Simulation summary

At the r²SCAN level, a neutral vacant Cd site (VCd) (site 2 of 3) in Cd₃Pb₃S₅Se [P1] (24-atom simulation cell) shows a mean outward displacement of first-shell atoms from the defect site of 0.184 Å and a maximum atomic displacement in the host lattice of 0.326 Å.